When the Σ3 (111)[1-10] symmetric tilt CSL boundary in CsCl-type RhAl with Al substituted by W (most compressed Al substitutional site, solute coverage 1/0.61 nm⁻²) is calculated with r2SCAN (remark: not checked against measurements), the segregation energy relative to a substitutional site in bulk RhAl (negative = favorable segregation) is -0.52 eV.